formula & space group & method & electron density of states mass [m_e] & effective density of conduction states at 300 K [per cm³] & distance to the next conduction band [eV] & hole mass [m_e] & hole density of states mass [m_e] & effective density of valence states at 300 K [per cm³] \\
\hline
BLaSe₃ & Pna2₁, orthorhombic & r2SCAN & 7.9 & 5.5e+20 & 0.00 & 1.6 & 1.5 & 4.5e+19 \\
Cs₄PtTe & P4/mmm, tetragonal & r2SCAN & 0.45 & 7.7e+18 & 1.00 & 9.6 & 14 & 1.3e+21 \\
Al₂GeS₄ & Cccm, orthorhombic & r2SCAN & 2.7 & 1.1e+20 & 0.00 & 0.67 & 1.1 & 3e+19 \\
C₁₄H₁₄N₄S₄ & C2/c, monoclinic & r2SCAN+rVV10 & 5.2 & 3e+20 & 0.02 & 8.7 & 8.1 & 5.8e+20 \\